Calculated properties

## a Σ5(310) grain boundary in W with H in hole 1
r2SCAN results
segregation energy per defect: -1.06 eV
excess volume: 0.372 Å
specific resistance: 1.172 fΩ m²